| compound | case | method | remark | result |
|---|---|---|---|---|
| amorphous SiO<sub>2</sub> with a surface OH density of 4.1 nm⁻² | etch step (*O)3SiF + HBr(g) → (*O)2SiBrF + *OH (HBr breaking the Si-O back bond), Si center, neighbors before reaction F (1.58 Å), O (1.60 Å), O (1.61 Å) and O (1.63 Å), scission of the 1.63 Å bond, 1.45 nm² cell | HSE06-D3(BJ)//r2SCAN+rVV10 | one patch of a glass that a learned potential made; one site of one small amorphous model; the reference surface relaxed to a lower form; the surface is metastable, as it has a lower form | calculated initial thin-slab band gap including surface states 7.36 eV; slab HOMO energy vs. vacuum before the reaction step -9.27 eV; energy of the lowest unoccupied state of the initial slab, referenced to vacuum -1.91 eV; calculated band gap of the thin slab at the transition state, including surface states 6.34 eV; calculated E<sub>gap</sub> (thin slab, incl. surface states, products adsorbed) 7.19 eV |
| Si<sub>3</sub>N<sub>4</sub> (amorphous, surface F: 4.3 nm⁻², surface NH: 4.3 nm⁻²) | etch step (*N)SiF3 + HF(g) + H2O(g) → *NH + H2O(g) + SiF4(g) (HF breaking the last Si-N back bond, with H2O as the proton's relay; once the site has reacted with 2 HF), Si site with initial Si-F bond lengths of 1.57, 1.57 and 1.58 Å and Si-N of 1.68 Å, cleavage of the 1.68 Å bond, 1.16 nm² surface cell | HSE06-D3(BJ)//r2SCAN+rVV10 | its edge-sharing tetrahedra may be unusually reactive; one patch of a glass that a learned potential made; one site of one small amorphous model; the reference surface relaxed to a lower form; the surface is metastable, as it has a lower form | calculated electronic band gap of the thin slab model at the end of the step, including surface states, with any evolved gas removed 5.07 eV; vacuum-aligned highest occupied level of the product slab, free of gaseous products -6.39 eV; lowest unoccupied energy level of the slab relative to vacuum after the reaction step and removal of any gaseous product -1.33 eV |
| H/Si(100)-(2×1) with one H at each end of every dimer | reaction Si-H* + Ta(NtBu)(NEt2)3 → Si-Ta(NtBu)(NEt2)2* + HNEt2 (ligand exchange on a hydrogen-ended surface), cell area 1.18 nm² | r2SCAN+rVV10 | its k-points omit Γ, so the gap may be too wide | calculated band gap of the thin slab before the reaction step (surface states included) 1.69 eV; calculated thin-slab band gap with surface states for the product surface after any gaseous product has desorbed 1.68 eV |
| H-terminated Ge(111) (one H per surface Ge atom) | etch step (*Ge)GeCl3 + HF(g) → *GeH + GeCl3F(g) (HF breaking the last Ge-Ge back bond), cell area 1.25 nm² | HSE06-D3(BJ)//r2SCAN+rVV10 | its k-points omit Γ, so the gap may be too wide | calculated initial thin-slab band gap including surface states 1.82 eV; slab HOMO energy vs. vacuum before the reaction step -5.52 eV; energy of the lowest unoccupied state of the initial slab, referenced to vacuum -3.70 eV; calculated band gap of the thin slab at the transition state, including surface states 1.54 eV; calculated electronic band gap of the thin slab model at the end of the step, including surface states, with any evolved gas removed 1.82 eV; vacuum-aligned highest occupied level of the product slab, free of gaseous products -4.87 eV |